With PBEsol, we obtain for tetragonal NbPd (No. 123) a density of states N(E) averaged over approximately EF ± 0.2 eV of 0.808 states/eV per atom and an average vF of 5.042 10⁵ m/s.